Simulation summary

| Crystal | Case | Method | Remark | Result |
|---|---|---|---|---|
| wurtzite AlN | Ti on the Al site neighboring S on the N site (Ti_Al–S_N), charge 0, spin 1, about C3v symmetry, nucleus: Al with 4 N at 1.89 to 1.93 Å, 4.35 Å from the atom with the most spin | HSE06 hybrid DFT | - | ²⁷Al CQ 3.55 MHz; ηQ 0.00; Voronoi spin population of the atom 0.004 electrons; s-orbital spin population in the atom's PAW sphere -0.001 electrons; d-projected spin magnetization within the atom's PAW sphere 0.001 electrons |
| rutile TiO2 | Fe on the Ti site (Fe_Ti), total magnetization (μB): 4 for q = 0, 5 for q = -1 | HISS + one-dimensional multiphonon theory with HSE06 coupling | a lower electronic state was found; depends on the cell's size; the host also self-traps holes; other routes probably dominate; such values missed their lab check badly, and real capture can be far faster | direct NMP hole capture cross section, 300 K, charge state -1 9.7e-18 cm² |
| a-SiO2 (1.4 free OH nm⁻²) | etch step (*O)3Si(OH) + HF(g) + H2O(g) → (*O)2SiF(OH) + *OH + H2O(g) (HF breaking the Si-O back bond, with H2O as the proton's relay), Si center with Si-O distances of 1.62, 1.63, 1.65 and 1.66 Å before reaction, 1.66 Å bond cleaved, 1.45 nm² simulation cell | r2SCAN+rVV10 | this method missed its lab check on barriers; one patch of a glass that a learned potential made; one site of one small amorphous model; the surface is metastable, as it has a lower form | Ea (from the adsorbed state) 0.56 eV |
| the reaction HCOOH* → HCO* + OH* on Ru(0001) precovered with 5.9 Cl per nm² | 1.02 nm² cell | RPBE//rev-vdW-DF2 | not checked against measurements | reaction energy with each species adsorbed separately 0.42 eV |
| Si substituting for C close to the interface between SiO2 and 4H-SiC(11-20) | 2.0 Å into the 4H-SiC from interface 1, at a site bonded to 4 Si, Fermi level at the VBM of 4H-SiC, against Si and graphite | HISS | one site in one model; includes a wider rearrangement of the stack; not checked against measurements | defect formation energy in charge state +2 0.73 eV; defect formation energy in charge state +1 1.68 eV; defect formation energy in charge state 0 2.70 eV; defect formation energy in charge state -1 6.35 eV; defect formation energy in charge state -2 10.25 eV |
| monoclinic HfO2(001)/amorphous SiO2 stack | O atom (bonded to 1 H at 0.97 Å and 2 Hf at 2.03 to 2.18 Å; bonded to the added H; 0.1 Å into the monoclinic HfO2 from the interface) at an O vacancy with added 2 H (charge +4; 0.5 Å into the amorphous SiO2 from the interface) in a stack | PBEsol ΔSCF on HSE06 geometries | atoms' shifts narrowly missed their lab check; one small model of the interface; atoms move off their sites; the passivant doesn't stay bonded at the defect | change in the same atom's O 1s binding energy on introducing the defect 3.37 eV; O 1s core-level shift in the initial-state approximation, with respect to the same atom in the absence of the defect 2.53 eV; ΔEB^final(O 1s), screening term only, vs. the same atom without the defect 0.84 eV |
| clean In0.5Ga0.5As(110) slab | surface Ga atom (bonded to 3 As, and to N of the adsorbate; 0.6 Å below the adsorbate-free surface's top heavy atom) beside intact adsorbed aniline, areal coverage of 0.69 per square nanometer | HSE06 ΔSCF on r2SCAN+rVV10 geometries | its lab check passed, but had no case like this; the alloy is an ordered stand-in | EB(Ga 2p3/2) − EB(substrate Ga 2p3/2) 0.09 eV |
| amorphous In-Ga-Zn-O (In:Ga:Zn = 1:3:6) | O atom (bonded to 1 In, 1 Ga and 2 Zn; 2.79 Å from the defect) at interstitial H (charge -1; as H on metal; nearest metals In at 1.8 Å, Zn at 1.9 Å, Zn at 2.5 Å, Zn at 3.0 Å and Zn at 3.0 Å) | HSE06 on r2SCAN geometries | such values missed their lab check; a learned potential made the glass; usually not the lowest form at this charge | ¹⁷O quadrupolar coupling constant C_Q 3.46 MHz |